Computed values

Ga5PSb4 [Imm2, No. 44] by PET-OMat-S+D3(BJ) (machine-learned potential) → formation energy -0.12 eV/atom
In8Sn [I4/mmm, No. 139] by SevenNet-l3i5 (machine-learned potential) → formation energy 0.00 eV/atom
Hg3ZnSe4 [I-42m, No. 121] by GAM (remark: doubtful: it includes the strain energy of another functional's geometry) → formation energy -0.14 eV/atom
HfTaIr6 [Fm-3m, No. 225] by DFT (r2SCAN) → formation energy -0.83 eV/atom
RaCd2As2 [P-3m1, No. 164] by DFT (PBEsol) → formation energy -0.57 eV/atom
Ag3Rh3Co6Al4 [Cm, No. 8] by DFT (PBEsol) → formation energy -0.14 eV/atom
lanthanum tantalate (LaTaO4) [I4_1/a, No. 88] by DFT (r2SCAN) → formation energy -3.55 eV/atom
Ga8Te5S3 [Pm, No. 6] by rev-vdW-DF2 → formation energy -0.44 eV/atom
BiSbSeTe2 [R3m, No. 160] by rev-vdW-DF2 → formation energy -0.21 eV/atom
Bi2In2Sb2Te9 [C2/m, No. 12] by DFT-LDA (remark: doubtful: it includes the strain energy of another functional's geometry) → formation energy -0.19 eV/atom
Cu4As [I4/m, No. 87] by hybrid DFT (HSE06) (remark: doubtful: it includes the strain energy of another functional's geometry) → formation energy -0.01 eV/atom
RuAg2SOF4 [Cm] by DFT-LDA (remark: doubtful: it includes the strain energy of another functional's geometry) → formation energy -1.07 eV/atom
PdIrTe3 [Cmc2_1, No. 36] by BEEF-vdW → formation energy -0.25 eV/atom
V2W5 [C2/m, No. 12] by hybrid DFT (HSE06) (remark: doubtful: it includes the strain energy of another functional's geometry) → formation energy -0.10 eV/atom
TaWCN [P-6m2, No. 187] by r²SCAN+SOC (remark: doubtful: it includes the strain energy of another functional's geometry) → formation energy -0.61 eV/atom
MgIrP [P-62m, No. 189] by SCAN (remark: doubtful: it includes the strain energy of another functional's geometry) → formation energy -0.70 eV/atom
Yb2PdPt5 [I4/mmm] by DFT (r2SCAN) → formation energy -0.82 eV/atom
Sr2MoWO8 [I-4m2] by MS0 → formation energy -2.71 eV/atom
InGa2AlO6 [C2/c] by PBEsol+D3 (remark: doubtful: it includes the strain energy of another functional's geometry) → formation energy -2.12 eV/atom
LaRuCoB2 [I-4m2, No. 119] by DFT (PBEsol) → formation energy -0.48 eV/atom
ThPbBr6 [P-31c, No. 163] by MS1 (remark: doubtful: it includes the strain energy of another functional's geometry) → formation energy -1.51 eV/atom
Fe11Si [Cmmm, No. 65] by MACE-MPA-0 (machine-learned potential) → formation energy -0.09 eV/atom
Pt4S3Se5 [Pm, No. 6], nanosheet, 1 layer thick by DFT-LDA (remark: doubtful: it includes the strain energy of another functional's geometry) → formation energy -0.38 eV/atom
LaIrSbO6 [P312, No. 149] by MACE-MPA-0 (machine-learned potential) → formation energy -1.99 eV/atom
SrCa3Au2P2 [Cm, No. 8] by DFT (r2SCAN) → formation energy -1.01 eV/atom
Ti4Ag3 [I4/mmm, No. 139] by r²SCAN+rVV10 → formation energy -0.06 eV/atom
h-yttrium indium oxide by r²SCAN+D3(BJ)-ATM (remark: doubtful: it includes the strain energy of another functional's geometry) → formation energy -2.90 eV/atom
Cd3Hg2Zn2S7 [R3m, No. 160] by r²SCAN+rVV10 → formation energy -0.70 eV/atom
Co3NiCu3 [Imm2, No. 44] by DFT (r2SCAN) → formation energy 0.05 eV/atom
TlHfS2Cl [P2_1/m, No. 11] by MACE-MPA-0 (machine-learned potential) → formation energy -1.40 eV/atom
PZT 75/25 (Pb4Zr3TiO12) [Cm, No. 8] by vdW-DF-C09 (remark: doubtful: it includes the strain energy of another functional's geometry) → formation energy -2.70 eV/atom
Pd3CuZn [Cmcm] by MACE-MPA-0 (machine-learned potential) → formation energy -0.32 eV/atom